Ba2WO5 (Pnma, orthorhombic) was studied in DFT-HSE06, where its mean atomic volume equals 15.4 Å³/atom.